Simulation summary

r²SCAN ΔSCF on HSE06 geometries run on amorphous Al2O3 on β-Ga2O3(-201), O atom (bonded to 2 Al at 1.82 to 1.90 Å and 2 Ga at 2.17 to 2.20 Å; 5.0 Å from the defect's centre; 1.2 Å into the amorphous Al2O3 from the interface) at interstitial H (charge +1; 0.5 Å into the amorphous Al2O3 from the interface) in a stack (remark: atoms' shifts narrowly missed their lab check; one small model of the interface; the glass has partly ordered) finished: core-level O 1s binding-energy shift (relative to the same atom without the defect) = 0.24 eV
DD-r²SCAN run on diamond cubic Si (Fd-3m), Bi on Si's site next to interstitial Si, net spin 0 μB at charge +1 and 1 μB at charge 0, in a metastable form at charge 0 finished: mass-weighted displacement ΔQ between the charge states (+1/0) = 1.37 amu^½ Å, largest displacement of an atom between the charge states (+1/0) = 0.10 Å